* monoclinic Ga15P5Se11 [Cm, #8]: r2SCAN+rVV10 modulus of rigidity 26 GPa, modulus of elasticity 65 GPa
* trigonal MoO9Te3 [P31c, #159]: r2SCAN+rVV10 pressure dependence of the mean index of refraction d⟨n⟩/dP 29.36 10⁻³ per GPa, stress-optical constant C_max 6.49 per TPa, maximum M_2 (longitudinal acoustic mode) 47.10 10⁻¹⁵ s³/kg, maximum Brillouin figure of merit n⁷p²/(ρv) 1127.6 10⁻⁹ m² s/kg
* triclinic Cu3O19Ta7(011) surface [P-1, #2]: r2SCAN+U surface formation energy 1.24 J/m²
* orthorhombic ISbTe(201) surface [Pnma, #62]: r2SCAN+D4 surface formation energy 0.18 J/m²
* rhombohedral Cs2Rb2Se [R-3m, #166]: r²SCAN formation energy per atom -0.71 eV/atom
* tetragonal ErPt9Ti2 [P4/mmm, #123]: r²SCAN atomic volume 15.6 Å³ per atom
* tetragonal AuHfIr2Mg2(001) surface [P4/mmm, #123]: GGA-PBEsol surface formation energy 1.27 J/m²
* tetragonal CdP2 [I4122, #98]: r²SCAN mass density 4.31 g/cm3, E_compound − E_competing phases 20 meV/atom, crystal binding energy relative to isolated atoms 2.81 eV/atom [measured: CdP2 (tetragonal): density 4.19 g/cm³]